* SrCa2Ga3Ge3H3 (R3, #146): PW91 ΔH_mix relative to CaGaGeH (P3m1) and SrGaGeH (P3m1) 1.599 meV/atom